Simulation summary

| formula | system | functional | remark | thermodynamic threshold (T = 0 K) [eV] |
|---|---|---|---|---|
| e + AuCl(PF₃) → PF₃ + AuCl+ + 2e (dissociative ionization, gas phase) | - | r2SCAN-D4//ωB97X-D3(BJ) | not checked against measurements | 12.92 |
| reaction OsO₂Cl(g) + e⁻ → OsOCl⁺(g) + O⁻(g) + e⁻ | - | B2GP-PLYP-D3(BJ)//ωB97X-D3(BJ) | not checked against measurements; a ground state's spin is unsure | 14.18 |
| dissociative electron attachment to gas-phase SiH₂(OH)₂ producing SiH₂(OH)⁻ and OH | - | ωB97M-V//ωB97X-D3(BJ) | not checked against measurements | 4.38 |
| ion-pair dissociation channel e⁻ + SF₅Br → SF₄Br⁺ + F⁻ + e⁻ (gas phase, cation as loosely bound fragments) | - | PBE0-D3(BJ)//ωB97X-D3(BJ) | not checked against measurements | 9.69 |
| the gas-phase dissociative ionization e⁻ + ZrF2(OH)2 → ZrF2(OH)⁺ + OH + 2 e⁻ | - | r2SCAN-D4//ωB97X-D3(BJ) | not checked against measurements | 12.65 |
| gas-phase dissociative ionization e⁻ + Ta(iPr)Cl4 → Ta(iPr)Cl3 + Cl⁺ + 2 e⁻ | - | ωB97M-V//ωB97X-D3(BJ) | not checked against measurements | 16.75 |
| e + Mo(OH)₂ → OH + Mo(OH)+ + 2e (dissociative ionization, gas phase) | - | CCSD(T)//ωB97X-D3(BJ) | not checked against measurements | 11.91 |
| gas-phase ion-pair formation e⁻ + MoCl5(SMe2) → MoCl5⁻ + Me2S⁺ + e⁻ | - | r2SCAN-D4//ωB97X-D3(BJ) | not checked against measurements | 5.35 |
| gas-phase ion-pair formation e⁻ + RuMeF3 → RuMeF2⁺ + F⁻ + e⁻ | - | CCSD(T)//ωB97X-D3(BJ) | not checked against measurements; a ground state's spin is unsure | 9.50 |
| the gas-phase ion-pair formation e⁻ + Mo(PhEt)(CO)2 → Mo(CO)2⁻ + PhEt⁺ + e⁻ | PhEt: ethylbenzene | B2GP-PLYP-D3(BJ)//ωB97X-D3(BJ) | not checked against measurements | 10.75 |
| gas-phase reaction e + Rh(O)H₂ → Rh(O)H + H⁺ + 2e | - | CCSD(T)//ωB97X-D3(BJ) | not checked against measurements; some of this molecule's thresholds have a large triples correction | 16.11 |
| the gas-phase dissociative electron attachment e⁻ + AlH2(NEtMe2) → AlH(NEtMe2)⁻ (as loosely held pieces) + H | - | PBE0-D3(BJ)//ωB97X-D3(BJ) | not checked against measurements | 2.75 |
| gas-phase dissociative ionization e⁻ + AuCl(PMe3) → AuCl + PMe3⁺ + 2 e⁻ | - | r2SCAN-D4//ωB97X-D3(BJ) | not checked against measurements | 10.86 |
| gas-phase ion-pair formation e⁻ + SiMe2(NHSiMe3) → SiMe2⁻ + NHSiMe3⁺ (rearranged) + e⁻ | - | PBE0-D3(BJ)//ωB97X-D3(BJ) | not checked against measurements | 8.89 |
| the gas-phase dissociative ionization e⁻ + CrI3 → CrI2 + I⁺ + 2 e⁻ | - | ωB97M-V//ωB97X-D3(BJ) | not checked against measurements; includes a large, rough spin-orbit shift | 11.60 |
| dissociative electron ionisation of an isolated CHCl₂Br molecule into CHClBr⁺, atomic chlorine and 2 outgoing electrons | - | CCSD(T)//ωB97X-D3(BJ) | - | 11.31 |
| the gas-phase dissociative electron attachment e⁻ + CF3C≡CF → CF3⁻ + C2F | parent molecule: tetrafluoropropyne | B2GP-PLYP-D3(BJ)//ωB97X-D3(BJ) | not checked against measurements | 3.75 |
| the gas-phase dissociative electron attachment e⁻ + NiOF → NiF + O⁻ | - | r2SCAN-D4//ωB97X-D3(BJ) | not checked against measurements; an electronic state is unsure | 3.13 |
| reaction PtO(OH)(g) + e⁻ → Pt(OH)⁺(g) + O⁻(g) + e⁻ | - | B2GP-PLYP-D3(BJ)//ωB97X-D3(BJ) | not checked against measurements; spin-contaminated | 12.16 |
| reaction IrCl₃(OH)(g) + e⁻ → IrCl₂(OH)⁺(g) + Cl⁻(g) + e⁻ | - | r2SCAN-D4//ωB97X-D3(BJ) | not checked against measurements | 8.04 |
| the gas-phase dissociative ionization e⁻ + FeCp(CO) → Fe(CO) + Cp⁺ + 2 e⁻ | - | PBE0-D3(BJ)//ωB97X-D3(BJ) | not checked against measurements; a ground state's spin is unsure | 12.18 |
| the gas-phase dissociative electron attachment e⁻ + ZrCl4(PH3) → ZrCl3(PH3)⁻ + Cl | - | B2GP-PLYP-D3(BJ)//ωB97X-D3(BJ) | not checked against measurements | 3.46 |
| gas-phase dissociative electron attachment e⁻ + GaMeCl2 → GaCl2⁻ + CH3 | - | CCSD(T)//ωB97X-D3(BJ) | not checked against measurements | 0.16 |
| the gas-phase dissociative electron attachment e⁻ + RuF3(NH2) → RuF3⁻ + NH2 | - | PBE0-D3(BJ)//ωB97X-D3(BJ) | not checked against measurements; a ground state's spin is unsure | -0.30 |